First-principles data

Within r2SCAN+rVV10, atomic N adsorbed on bare GaSb(110) (coverage 0.63 per nm²) (remark: a bond of the surface opens) is found to have a shortest bond from adsorbate N to surface Sb of 2.04 Å and a shortest bond from adsorbate N to surface Ga of 1.88 Å.